Task: estimate the DFT-r2SCAN result for Lu/Nb co-substituted Pca2₁ ZrO₂ (Lu on 12.5% of cation sites, Nb on 12.5% of cation sites) (zero external stress, random alloy modelled by one Zr₂₄Lu₄Nb₄O₆₄ SQS) (remark: not checked against measurements).
Answer: theoretical bandgap (counting any defect levels) 3.46 eV

Q: What does HSE06 on r²SCAN+rVV10 geometries give for Hf₀.₅Zr₀.₅O₂ (polar orthorhombic Pca2₁) doped with Sr on 3.12% of the cation sublattice and charge-balanced by vacancies on 1.56% of O sites ((111) film, biaxial strain ε = -3%, one quasi-random cation arrangement in a Zr₁₆Hf₁₅SrO₆₃ cell) (remark: not checked against measurements)?
A: The theoretical bandgap (counting any defect levels) is 5.23 eV.

Q: What does HSE06 on r²SCAN+rVV10 geometries give for ZrO₂ (polar orthorhombic Pca2₁) doped with Al on 6.25% of the cation sublattice and charge-balanced by vacancies on 1.56% of O sites ((111) film, biaxial strain ε = +1%, one quasi-random cation arrangement in a Zr₃₀Al₂O₆₃ cell) (remark: not checked against measurements)?
A: The theoretical bandgap (counting any defect levels) is 5.10 eV.

Task: estimate the HSE06 on r²SCAN+rVV10 geometries result for wurtzite-type AlN with magnesium substituted on 25% and tantalum on 12.5% of the cation sites ((0001) thin film, +3% epitaxial strain, one Al₃₀Mg₁₂Ta₆N₄₈ SQS supercell, lowest unconstrained path found for ferroelectric switching of 48 f.u.).
Answer: theoretical bandgap (at the transition state) 2.96 eV

Task: estimate the HSE06 on r²SCAN+rVV10 geometries result for t-phase ZrO₂ (space group P42/nmc) with 6.25 cation% Ce (+3% biaxial strain relative to the polar phase's (111) plane, lowest-energy orientation for this phase, one Zr₃₀Ce₂O₆₄ SQS cell) (remark: not checked against measurements; the tetragonal cell is distorted, and is tetragonal only on average).
Answer: theoretical bandgap (counting any defect levels) 3.96 eV

Task: estimate the HSE06 on r²SCAN+rVV10 geometries result for a MoSe₂–WSe₂–MoSe₂ trilayer slab with atomic planes in the sequence AbA BcB CaC from bottom to top (stacking listed bottom to top, anions in uppercase, layers strained to a common in-plane lattice constant) (remark: not checked against measurements).
Answer: theoretical bandgap 1.52 eV

Q: What does HSE06 on r²SCAN+rVV10 geometries give for polar orthorhombic HfO₂ containing Ce on 12.5% of the cation sites in a planar arrangement, adjacent cation planes normal to the b axis being filled in turn (mechanically free, Hf₂₈Ce₄O₆₄ cell, homogeneous polarization reversal along the pathway through the tetragonal polymorph)?
A: The theoretical bandgap (at the transition state) is 4.05 eV.

Q: What does DFT (LDA) give for an antiparallel bilayer of PtS2 in AbC AcB stacking (under a vertical pressure of 4 GPa, sites lettered from the bottom, anions in capitals) (remark: not checked against measurements)?
A: The theoretical bandgap is 0.78 eV.

Task: estimate the DFT-HSE06 result for wurtzite Al₀.₆₇Sc₀.₃₃N:Hf with 18.8% cation-site substitution and 6.25% of cation sites vacant for charge compensation (zero external stress, random alloy modelled by one Al₂₀Sc₁₆Hf₉N₄₈ SQS) (remark: this method missed its lab check).
Answer: theoretical bandgap (counting any defect levels) 2.82 eV

Task: estimate the DFT-HSE06 result for orthorhombic Pca2_1 Hf₀.₅Zr₀.₅O₂ with Y and Ge on 6.25% and 3.12% of the cation sites and compensating V_O on 1.56% of the O sites (zero external stress, random alloy modelled by one Zr₁₅Hf₁₄Y₂GeO₆₃ SQS) (remark: not checked against measurements).
Answer: theoretical bandgap (counting any defect levels) 5.22 eV

Q: What does DFT-r2SCAN give for zincblende GaN with 33.3% Y cation substitution (zero external stress, random alloy modelled by one Ga₃₂Y₁₆N₄₈ SQS) (remark: the same calculation in HSE06 missed its lab check)?
A: The theoretical bandgap (counting any defect levels) is 2.21 eV.

Task: estimate the HSE06 on r²SCAN+rVV10 geometries result for a 5-layer-thick WSe₂ film stacked AbA-BcB-AbA-BaB-AbA (sites labeled bottom to top, uppercase for anions and lowercase for cations) (remark: not checked against measurements).
Answer: theoretical bandgap 1.62 eV

Task: estimate the HSE06 on r²SCAN+rVV10 geometries result for tetragonal P42/nmc ZrO₂ with Sc and Nb substituting 6.25% and 6.25% of the cations, respectively (zero external stress, random alloy modelled by one Zr₂₈Sc₂Nb₂O₆₄ SQS) (remark: not checked against measurements).
Answer: theoretical bandgap (counting any defect levels) 4.89 eV

Task: estimate the HSE06 on r²SCAN+rVV10 geometries result for Ca/Zr co-doped rocksalt AlN with 12.5% Ca and 12.5% Zr on the cation sites (zero external stress, random alloy modelled by one Al₃₆Ca₆Zr₆N₄₈ SQS) (remark: this method missed its lab check).
Answer: theoretical bandgap (counting any defect levels) 2.56 eV

Q: What does HSE06 on r²SCAN+rVV10 geometries give for antipolar orthorhombic (Pbca) Hf0.25Zr0.75O2 with Ce on 6.25% of the cation sites (stress-free, one quasi-random Zr23Hf7Ce2O64 cell) (remark: not checked against measurements)?
A: The theoretical bandgap (counting any defect levels) is 4.13 eV.

Task: estimate the HSE06 on r²SCAN+rVV10 geometries result for rutile TiO2 with 2 Sc for Ti and 1 O vacancy in 12 formula units (lowest arrangement found, stress-free, space group Pm) (remark: not checked against measurements; the rutile cell can't hold a distortion that may lower it).
Answer: theoretical bandgap 3.49 eV

Q: What does HSE06 on r²SCAN+rVV10 geometries give for AlN, layered hexagonal, buckling suppressed by constraint, Ge dopant on 12.5% and compensating V_cation on 4.17% of cation sites (zero external stress, random alloy modelled by one Al₄₀Ge₆N₄₈ SQS) (remark: this method missed its lab check)?
A: The theoretical bandgap (counting any defect levels) is 3.82 eV.

Task: estimate the optB86b-vdW result for a bilayer of α-In2Se3-type In2S3 (fourfold side up) on α-In2Se3-type In2S3 (fourfold side down) in AbBcA CaBbC stacking (sites labeled bottom to top, uppercase for anions and lowercase for cations) (remark: not checked against measurements).
Answer: theoretical bandgap 0.97 eV

Task: estimate the DD-PBE0 on r²SCAN+rVV10 geometries result for a SrTiO₃-based perovskite alloy with 1 In on the Ti sublattice and 1 F on the O sublattice per 4 formula units (lowest-energy config. found, stress σ = 0, s.g. P1) (remark: not checked against measurements).
Answer: theoretical bandgap 3.91 eV

Task: estimate the DFT-r2SCAN result for HfO₂ (polar orthorhombic Pca2₁) doped with In on 12.5% of the cation sublattice and charge-balanced by vacancies on 3.12% of O sites (zero external stress, random alloy modelled by one Hf₂₈In₄O₆₂ SQS) (remark: not checked against measurements).
Answer: theoretical bandgap (counting any defect levels) 3.92 eV

Q: What does HSE06 on r²SCAN+rVV10 geometries give for monoclinic (P21/c) Hf0.5Zr0.5O2 with Ce on 3.12% of the cation sites (stress-free, one quasi-random Zr16Hf15CeO64 cell) (remark: not checked against measurements)?
A: The theoretical bandgap (counting any defect levels) is 4.11 eV.

Q: What does DFT-r2SCAN give for wurtzite AlN with Be on 25% of the cation sites and Ge on 25% of the cation sites (stress-free, one quasi-random Al24Be12Ge12N48 cell) (remark: the same calculation in HSE06 missed its lab check)?
A: The theoretical bandgap (counting any defect levels) is 3.21 eV.

Task: estimate the DFT-HSE06 result for wurtzite-type AlN with calcium substituted on 4.17% and hafnium on 4.17% of the cation sites (zero external stress, random alloy modelled by one Al₄₄Ca₂Hf₂N₄₈ SQS) (remark: this method missed its lab check).
Answer: theoretical bandgap (counting any defect levels) 4.84 eV

Q: What does DFT (LDA) give for defective CaTiO₃ in the perovskite structure with 1 Ca vacancy and 2 Ti-site Nb per 8 f.u. (lowest-energy config. found, stress σ = 0, s.g. P1) (remark: not checked against measurements)?
A: The theoretical bandgap is 2.30 eV.